{"formula": "Co3Ni2Si10", "sg": "I4/mmm, tetragonal", "xc": "DFT-PBEsol", "single-crystal elastic constant C33 [GPa]": 257.9, "single-crystal elastic constant C44 [GPa]": 105.8, "Poisson's ratio (Voigt–Reuss–Hill average)": 0.312}
{"formula": "YIr3B2", "sg": "P6/mmm, hexagonal", "xc": "DFT-HSE06", "single-crystal elastic constant C33 [GPa]": 337.4, "single-crystal elastic constant C44 [GPa]": 153.2, "Poisson's ratio (Voigt–Reuss–Hill average)": 0.280, "polycrystalline longitudinal sound velocity [km s⁻¹]": 5.635, "polycrystalline shear wave velocity [km s⁻¹]": 3.118, "Debye characteristic temperature from elastic data [K]": 437.6}
{"formula": "HfPdCuSi2", "sg": "I-4m2, tetragonal", "xc": "DFT-PBEsol", "single-crystal elastic constant C33 [GPa]": 281.3, "single-crystal elastic constant C44 [GPa]": 82.59, "Poisson's ratio (Voigt–Reuss–Hill average)": 0.323, "polycrystalline longitudinal sound velocity [km s⁻¹]": 5.384, "polycrystalline shear wave velocity [km s⁻¹]": 2.751, "Debye characteristic temperature from elastic data [K]": 375.4}
{"formula": "ZrNiAuAl", "sg": "P-3m1, trigonal", "xc": "DFT-PBEsol", "single-crystal elastic constant C33 [GPa]": 261.6, "single-crystal elastic constant C44 [GPa]": 66.12, "Poisson's ratio (Voigt–Reuss–Hill average)": 0.307, "polycrystalline longitudinal sound velocity [km s⁻¹]": 5.105, "polycrystalline shear wave velocity [km s⁻¹]": 2.691, "Debye characteristic temperature from elastic data [K]": 353.9}
{"formula": "Ba2Ag3GaAl4", "sg": "P-4m2, tetragonal", "xc": "DFT-HSE06", "single-crystal elastic constant C33 [GPa]": 67.52, "single-crystal elastic constant C44 [GPa]": 29.89, "Poisson's ratio (Voigt–Reuss–Hill average)": 0.304}
{"formula": "Ta2WN3", "sg": "P-6m2", "xc": "DFT-PBEsol", "single-crystal elastic constant C33 [GPa]": 767.4, "single-crystal elastic constant C44 [GPa]": 180.6, "Poisson's ratio (Voigt–Reuss–Hill average)": 0.264, "polycrystalline longitudinal sound velocity [km s⁻¹]": 6.485, "polycrystalline shear wave velocity [km s⁻¹]": 3.671, "Debye characteristic temperature from elastic data [K]": 556.3}
{"formula": "IrRhZn4Si2", "sg": "P-6m2", "xc": "DFT-PBEsol", "single-crystal elastic constant C33 [GPa]": 267.5, "single-crystal elastic constant C44 [GPa]": 55.91, "Poisson's ratio (Voigt–Reuss–Hill average)": 0.314, "polycrystalline longitudinal sound velocity [km s⁻¹]": 5.338, "polycrystalline shear wave velocity [km s⁻¹]": 2.779, "Debye characteristic temperature from elastic data [K]": 380.6}
{"formula": "Ti2CrIr", "sg": "P4/mmm, tetragonal", "xc": "DFT-r2SCAN", "single-crystal elastic constant C33 [GPa]": 368.9, "single-crystal elastic constant C44 [GPa]": 87.19, "Poisson's ratio (Voigt–Reuss–Hill average)": 0.306, "polycrystalline longitudinal sound velocity [km s⁻¹]": 5.841, "polycrystalline shear wave velocity [km s⁻¹]": 3.086, "Debye characteristic temperature from elastic data [K]": 424.3}